Simulation summary

scrutinyite (PbO₂), (100) surface plane, 7.6 Å thick film / DFT-r2SCAN / surface formation energy 1.27 J/m2
ordered Sc₀.₇₅In₀.₂₅N(112̄0) slab (R3̄m, No. 166), 4.8 Å thick film / DFT-PBEsol / surface formation energy 2.76 J/m2
Al₂O₃ (R3m, No. 160) / PBE0@PBE / calculated E_g (direct) 6.753 eV; vs experiment: Al2O3 (hR10, R-3c): band gap = 8.7 eV (ceramic, >99% purity)
Si₃C(112̄0) slab (R3m, No. 160), 4.9 Å thick film / MEAM (force field) / surface formation energy 1.92 J/m2
Mo₁₀TiTa (I4/mmm, No. 139) / MACE-MPA-0 (machine-learned potential) / atomic volume 15.9 A^3/atom
Cu, (001) film, about 11 Å thick, with Pd for the outermost Cu / DFT-PBE / work function Φ 5.12 eV
BaTeS₂(100) slab (P4̄2₁m, No. 113), 14.4 Å thick film / DFT-r2SCAN / ionization energy 5.48 eV
β-Si₃N₄(0001) slab, 7.3 Å thick film / DFT-r2SCAN / E_vac − E_CBM 3.72 eV; vs experiment: Si3N4 (amorphous): electron affinity = 2 eV
InBNP(112̄0) slab (P3m1, No. 156), 10.1 Å thick film / DFT-PBE / E_vac − E_CBM 4.29 eV
Ta₂ScYO₈ (P2, No. 3) / DFT-r2SCAN / atomic volume 12.2 A^3/atom
rock-salt TaC (Fm-3m), N substituting for C, 1 in 16 / DFT-PBEsol / D(E) averaged from about 0.4 eV below to about 0.4 eV above E_F 0.294 states/eV per atom
WMoTe3S, sheet / DFT-PBE (remark: doubtful) / work function Φ 4.31 eV